{"formula": "a shorted capacitor of wurtzite Zn0.67Mg0.33O (0001) between N-ended TiN(111) electrodes", "case": "8 cation planes thick, ordered alloy with zigzag chains of the rarer cation, rock-salt TiN strained to fit the film, abrupt single-domain model", "xc": "PBEsol with a finer k-mesh on r²SCAN+rVV10 geometries", "remark": "the same calculation in r2SCAN+rVV10 missed its lab check; the electrode is strained by up to 6.1%; an electrode reconstructed; a band edge is near the Fermi level in r2SCAN+rVV10, so carriers may spill into the film; includes any change in the interface's bonding", "n-type SBH difference between polarization states (away from minus toward the electrode) [eV]": -0.70}
{"formula": "(0001)-oriented wurtzite AlN between short-circuited carbon-terminated TaC(111) electrodes", "case": "tFE = 8 cation layers, TaC (rock salt) strained to the FE, abrupt interfaces, single domain", "xc": "LDA on r²SCAN+rVV10 geometries", "remark": "the same calculation in r2SCAN+rVV10 missed its lab check; includes any change in the interface's bonding", "n-type SBH difference between polarization states (away from minus toward the electrode) [eV]": -1.55}
{"formula": "T-phase (P4mm) PbZr0.5Ti0.5O3 (001) layer between two grounded Pt (001) contacts", "case": "17 cation planes thick, ending in (Zr,Ti)O2, ordered alloy, fcc Pt strained to fit the film, abrupt single-domain model", "xc": "spin-polarized r²SCAN+rVV10 on geometries relaxed without spin", "remark": "the same calculation in r2SCAN+rVV10 missed its lab check; includes any change in the interface's bonding", "n-type SBH difference between polarization states (away from minus toward the electrode) [eV]": 0.42}
{"formula": "tetragonal (P4mm) PbTiO3(001) sandwiched between SrO-terminated SrNbO3(001) electrodes under short-circuit conditions", "case": "thickness 17 cation planes, terminated by TiO2, SrNbO3 in the cubic perovskite structure strained to match the ferroelectric, abrupt junctions, single-domain state", "xc": "TASK on r²SCAN+rVV10 geometries", "remark": "the same calculation in r2SCAN+rVV10 missed its lab check; sensitive to the k-mesh; carriers spilled into the film in r2SCAN+rVV10, so barriers and fields reflect a pinned band edge, not the interface; includes any change in the interface's bonding", "n-type SBH difference between polarization states (away from minus toward the electrode) [eV]": 0.49}
{"formula": "(0001)-oriented wurtzite GaN between short-circuited titanium-terminated TiC(111) electrodes", "case": "tFE = 8 cation layers, TiC (rock salt) strained to the FE, abrupt interfaces, single domain", "xc": "r²SCAN+rVV10", "remark": "this method missed its lab check; a band edge is near the Fermi level in r2SCAN+rVV10, so carriers may spill into the film; includes any change in the interface's bonding", "n-type SBH difference between polarization states (away from minus toward the electrode) [eV]": -0.94, "Φn(P away from electrode) − Φn(P toward electrode), scaled to a thick film [eV]": -0.91, "effective screening length [Å]": -0.030}
{"formula": "short-circuited Ti(0001)/Pca2_1-Hf0.5Zr0.5O2(111)/Ti(0001) heterostructure", "case": "6 cation layers, ordered alloy, hcp Ti strained to match the film, abrupt interfaces, single domain, polarization referenced to cubic fluorite", "xc": "LDA on r²SCAN+rVV10 geometries", "remark": "the same calculation in r2SCAN+rVV10 missed its lab check; the electrode is strained by up to 7.9%; an electrode reconstructed; includes any change in the interface's bonding", "n-type SBH difference between polarization states (away from minus toward the electrode) [eV]": -0.10}
{"formula": "parallel-plate capacitor of wurtzite-type AlN(0001) with both Pt(111) plates grounded", "case": "monodomain ferroelectric 6 cation layers thick, fcc Pt constrained to its in-plane lattice, abrupt interfaces", "xc": "TASK on r²SCAN+rVV10 geometries", "remark": "the same calculation in r2SCAN+rVV10 missed its lab check; the film is so thin that its interfaces distort its middle; an electrode reconstructed; includes any change in the interface's bonding", "n-type SBH difference between polarization states (away from minus toward the electrode) [eV]": -0.04}
{"formula": "short-circuited Ru(0001)/Pca2_1-Hf0.5Zr0.5O2(111)/Ru(0001) heterostructure", "case": "6 cation planes thick, ordered alloy, hcp Ru strained to fit the film, abrupt single-domain model, polarization counted from cubic fluorite, with 1/2 F added for each outermost cation at its top interface, at the bottom electrode", "xc": "PBEsol with a finer k-mesh on r²SCAN+rVV10 geometries", "remark": "the same calculation in r2SCAN+rVV10 missed its lab check; includes any change in the interface's bonding", "n-type SBH difference between polarization states (away from minus toward the electrode) [eV]": -0.16}
{"formula": "polar o-phase (Pca21) ZrO2 (111) layer between two grounded Ir (111) contacts", "case": "tFE = 6 cation layers, Ir (fcc) strained to the FE, abrupt interfaces, single domain, P referenced to Fm-3m fluorite", "xc": "PBEsol with a finer k-mesh on r²SCAN+rVV10 geometries", "remark": "the same calculation in r2SCAN+rVV10 missed its lab check; includes any change in the interface's bonding", "n-type SBH difference between polarization states (away from minus toward the electrode) [eV]": -0.18}
{"formula": "short-circuited Mo(110)/Pca2_1-Hf0.5Zr0.5O2(001)/Mo(110) heterostructure", "case": "8 cation planes thick, ordered alloy, bcc Mo strained to fit the film, abrupt single-domain model, polarization counted from cubic fluorite, with La in place of all the outermost cations and 1/2 O removed for each outermost cation at its top interface, at the bottom electrode", "xc": "PBEsol with a finer k-mesh on r²SCAN+rVV10 geometries", "remark": "the same calculation in r2SCAN+rVV10 missed its lab check; includes any change in the interface's bonding", "n-type SBH difference between polarization states (away from minus toward the electrode) [eV]": 0.14}
{"formula": "shorted capacitor of polar (Pca21) Hf0.5Zr0.5O2 (001) on Ti-ended TiN(111) and under W(110)", "case": "8 cation planes thick, ordered alloy, rock-salt TiN and bcc W strained to fit the film, abrupt single-domain model, polarization counted from cubic fluorite, at the bottom electrode", "xc": "LDA on r²SCAN+rVV10 geometries", "remark": "the same calculation in r2SCAN+rVV10 missed its lab check; includes any change in the interface's bonding", "n-type SBH difference between polarization states (away from minus toward the electrode) [eV]": 0.52}
{"formula": "Pca2_1 ZrO2(001) ferroelectric capacitor with IrAl(110) top and bottom electrodes in short circuit", "case": "8 cation layers, mismatch taken up by straining the CsCl-type IrAl, abrupt interfaces, no domain walls, P = 0 taken at cubic fluorite", "xc": "r²SCAN+rVV10", "remark": "this method missed its lab check; sensitive to the k-mesh; includes any change in the interface's bonding", "n-type SBH difference between polarization states (away from minus toward the electrode) [eV]": -0.11, "Φn(P away from electrode) − Φn(P toward electrode), scaled to a thick film [eV]": -0.11, "effective screening length [Å]": -0.009}
{"formula": "(0001)-oriented WZ AlN between two shorted SrIrO3(001) electrodes terminated by SrO planes", "case": "8-cation-plane slab, perovskite SrIrO3 (cubic phase) strained in plane to fit the ferroelectric, abrupt interfaces, no domain walls", "xc": "RPBE on r²SCAN+rVV10 geometries", "remark": "the same calculation in r2SCAN+rVV10 missed its lab check; an electrode reconstructed; carriers spilled into the film in r2SCAN+rVV10, so barriers and fields reflect a pinned band edge, not the interface; includes any change in the interface's bonding", "n-type SBH difference between polarization states (away from minus toward the electrode) [eV]": 2.83}
{"formula": "parallel-plate capacitor of wurtzite-type Al0.75Sc0.25N(0001) with both Cr(111) plates grounded", "case": "8-cation-plane alloy film, zigzag-chain minority-cation order, Cr (bcc) strained to match, abrupt contacts, single-domain state", "xc": "PBEsol on r²SCAN+rVV10 geometries", "remark": "the same calculation in r2SCAN+rVV10 missed its lab check; the electrode is strained by up to 7.1%; an electrode reconstructed; sensitive to spin; includes any change in the interface's bonding", "n-type SBH difference between polarization states (away from minus toward the electrode) [eV]": -0.05}
{"formula": "shorted capacitor of wurtzite Al0.67Sc0.33N (0001) on Pt(111) and under Al(111)", "case": "8 cation planes thick, ordered alloy with zigzag chains of the rarer cation, fcc Pt and fcc Al strained to fit the film, abrupt single-domain model, at the top electrode", "xc": "RPBE on r²SCAN+rVV10 geometries", "remark": "the same calculation in r2SCAN+rVV10 missed its lab check; an electrode reconstructed; includes any change in the interface's bonding", "n-type SBH difference between polarization states (away from minus toward the electrode) [eV]": 0.08}
{"formula": "T-phase (P4mm) PbTiO3 (001) layer between two grounded Pd (001) contacts", "case": "17 cation planes thick, ending in TiO2, fcc Pd strained to fit the film, abrupt single-domain model", "xc": "spin-polarized r²SCAN+rVV10 on geometries relaxed without spin", "remark": "the same calculation in r2SCAN+rVV10 missed its lab check; carriers spilled into the film in r2SCAN+rVV10, so barriers and fields reflect a pinned band edge, not the interface; includes any change in the interface's bonding", "n-type SBH difference between polarization states (away from minus toward the electrode) [eV]": 1.18}
{"formula": "ferroelectric Pca2_1 Hf0.5Zr0.5O2(001) film sandwiched between Ti-terminated TiN(111) electrodes under short-circuit conditions", "case": "8 cation planes thick, ordered alloy, rock-salt TiN strained to fit the film, abrupt single-domain model, polarization counted from cubic fluorite, with 1/2 O added for each outermost cation at its top interface, at the bottom electrode", "xc": "spin-polarized r²SCAN+rVV10 on geometries relaxed without spin", "remark": "the same calculation in r2SCAN+rVV10 missed its lab check; includes any change in the interface's bonding", "n-type SBH difference between polarization states (away from minus toward the electrode) [eV]": 0.34}
{"formula": "a shorted capacitor of wurtzite Al0.67Sc0.33N (0001) between Si-ended CoSi2(111) electrodes", "case": "8 cation planes thick, ordered alloy with zigzag chains of the rarer cation, fluorite-type CoSi2 strained to fit the film, abrupt single-domain model", "xc": "LDA on r²SCAN+rVV10 geometries", "remark": "the same calculation in r2SCAN+rVV10 missed its lab check; an electrode reconstructed; includes any change in the interface's bonding", "n-type SBH difference between polarization states (away from minus toward the electrode) [eV]": -0.11}
{"formula": "ferroelectric Pca2_1 ZrO2(111) film sandwiched between N-terminated WN(0001) electrodes under short-circuit conditions", "case": "6 cation layers, mismatch taken up by straining the NiAs-type WN, abrupt interfaces, no domain walls, P = 0 taken at cubic fluorite", "xc": "RPBE on r²SCAN+rVV10 geometries", "remark": "the same calculation in r2SCAN+rVV10 missed its lab check; an electrode reconstructed; includes any change in the interface's bonding", "n-type SBH difference between polarization states (away from minus toward the electrode) [eV]": 0.84}
{"formula": "tetragonal (P4mm) PbZr0.5Ti0.5O3(001) sandwiched between SrO-terminated SrMoO3(001) electrodes under short-circuit conditions", "case": "17 cation planes thick, ending in (Zr,Ti)O2, ordered alloy, cubic perovskite SrMoO3 strained to fit the film, abrupt single-domain model", "xc": "spin-polarized r²SCAN+rVV10 on geometries relaxed without spin", "remark": "the same calculation in r2SCAN+rVV10 missed its lab check; carriers spilled into the film in r2SCAN+rVV10, so barriers and fields reflect a pinned band edge, not the interface; includes any change in the interface's bonding", "n-type SBH difference between polarization states (away from minus toward the electrode) [eV]": 1.80}
{"formula": "tetragonal P4mm BaTiO3(001) slab between two Ru-terminated RuAl(001) contacts held at the same potential", "case": "abrupt interfaces, CsCl-type RuAl strained to match a single-domain, TiO2-terminated film of 17 cation planes", "xc": "r²SCAN+rVV10", "remark": "this method missed its lab check; the electrode is strained by up to 5.9%; carriers spilled into the film in r2SCAN+rVV10, so barriers and fields reflect a pinned band edge, not the interface; includes any change in the interface's bonding", "n-type SBH difference between polarization states (away from minus toward the electrode) [eV]": 0.68, "Φn(P away from electrode) − Φn(P toward electrode), scaled to a thick film [eV]": 0.93, "effective screening length [Å]": 0.119}
{"formula": "tetragonal (P4mm) KNbO3(001) sandwiched between SrO-terminated SrNbO3(001) electrodes under short-circuit conditions", "case": "thickness 17 cation planes, terminated by NbO2, SrNbO3 in the cubic perovskite structure strained to match the ferroelectric, abrupt junctions, single-domain state", "xc": "LDA on r²SCAN+rVV10 geometries", "remark": "the same calculation in r2SCAN+rVV10 missed its lab check; sensitive to the k-mesh; carriers spilled into the film in r2SCAN+rVV10, so barriers and fields reflect a pinned band edge, not the interface; rough, as the potential in the film isn't linear; includes any change in the interface's bonding", "n-type SBH difference between polarization states (away from minus toward the electrode) [eV]": -0.10}
{"formula": "short-circuited W(110)/Pca2_1-Hf0.5Zr0.5O2(001)/W(110) heterostructure", "case": "8 cation planes thick, ordered alloy, bcc W strained to fit the film, abrupt single-domain model, polarization counted from cubic fluorite, with 1 O removed for each outermost cation at its top interface, at the bottom electrode", "xc": "LDA on r²SCAN+rVV10 geometries", "remark": "the same calculation in r2SCAN+rVV10 missed its lab check; includes any change in the interface's bonding", "n-type SBH difference between polarization states (away from minus toward the electrode) [eV]": -0.48}
{"formula": "ferroelectric Pca2_1 Hf0.5Zr0.5O2(001) film sandwiched between O-terminated RuO2(100) electrodes under short-circuit conditions", "case": "8 cation planes thick, ordered alloy, rutile RuO2 strained to fit the film, abrupt single-domain model, polarization counted from cubic fluorite", "xc": "RPBE on r²SCAN+rVV10 geometries", "remark": "the same calculation in r2SCAN+rVV10 missed its lab check; sensitive to spin; includes any change in the interface's bonding", "n-type SBH difference between polarization states (away from minus toward the electrode) [eV]": 1.46}